Calculated properties

At the PET-MAD-S 1.6 (machine-learned potential) level, the (100) surface of SrZnGa [Imm2] (9.2 Å film) shows a surface energy of 0.90 J/m2.

At the GGA-PBEsol level, a neutral Cu interstitial in NbCuSe2 [P63mc] (32-atom cell, from the pure elements) shows a formation energy of 1.38 eV.

At the HSE06 level, La₂Pt₃Al₄Sn [P4̄m2] shows a density of states within about 0.4 eV of the Fermi level of 0.480 states/eV per atom.

At the r²SCAN level, the point defect La_Sr in Sr₂PdAg [P4/mmm] (1 in 16) shows a lattice constant a of 3.794 Å, a lattice constant c of 7.607 Å, a mean distance from the doped site to its 14 nearest neighbours of 3.437 Å and a change in volume per atom of -0.046 %.

At the HSE06 level, the point defect Ga_In⁰ in InGa₃P₃Sb [Pm] (32-atom cell) shows a theoretical widest gap near the Fermi level of 0.595 eV and a theoretical gap between filled and empty levels of 0.595 eV.

At the GGA-PBEsol level, a film with its surfaces parallel to the (010) planes of Ag₂PdF₄ (about 9 Å thick (on the ordered crystal's own axes)) shows an electron affinity of 4.79 eV.

At the GW (G₀W₀@r2SCAN) level, Cu₂I₄BrCl [Pm] shows a theoretical band gap of 1.20 eV.

According to GGA-PBEsol, the (100) surface of ZrIn₃ [I4/mmm] (8.4 Å film) has a surface energy of 1.29 J/m2.

According to r²SCAN, the (001) surface of NbRhNi₂ [Pmmn] (4.6 Å film) has a mean distance to the nearest neighbour of 2.516 Å, a distance between the film's outermost nuclei of 2.773 Å and a shortest distance between two atoms of 2.508 Å.

At the GGA-PBEsol level, the point defect Al_Cu (site 2 of 2) in BaCu₃O₄ [Cmmm] (1 in 12) shows a lattice constant a of 5.471 Å, a lattice constant b of 10.99 Å, a lattice constant c of 3.903 Å, a mean distance from the doped site to its 4 nearest neighbours of 1.810 Å and a change in volume per atom of -0.327 %.

According to vdW-DF-C09, Ni substituting for Cu in chalcopyrite CuAlSe2 [I-42d] (1 in 16) has a net spin moment of the cell of 1 μB and a largest spin moment on one atom of 0.784 μB.

At the r²SCAN level, the (010) surface of PuCoC₂ [Amm2] (6.7 Å film) (remark: doubtful) shows a density of states within about 0.2 eV of the Fermi level of 0.894 states/eV per atom, a spin polarisation near the Fermi level of 76.03 % and a largest spin moment on one atom of 5.196 μB.